Simulation summary

Formula & Space group & System & Functional & Direction-averaged κ$_L$ (20 nm grains, 300 K, r²SCAN phonon BTE, one element's mass changed) [W/m-K] \\
\hline
As$_4$BeCdGe$_2$ & I$\bar{4}$ & temperature: 300, grain: 20, mass of: Be, mass: 72.6 & Boltzmann equation in r²SCAN, with Be's mass set to 72.6 & 2.68 \\
rocksaline MgMoN$_2$ & - & temperature: 300, grain: 20, mass of: Mg, mass: 47.9 & Boltzmann equation in r²SCAN, with Mg's mass set to 47.9 & 13.44 \\